{"compound": "Cu₃PSe₃S", "space_group": "Cm, #8", "method": "r2SCAN meta-GGA", "calculated energy gap [eV]": 0.4}
{"compound": "Ba₂FeScO₆", "space_group": "P6₃mc, #186", "method": "r2SCAN+U", "calculated energy gap [eV]": 1.4}
{"compound": "Th₂N", "space_group": "R3̄m, #166", "method": "DFT (PBEsol)", "calculated energy gap [eV]": 0.0}
{"compound": "germanium-I", "method": "HSE06 hybrid DFT", "calculated energy gap [eV]": 0.8}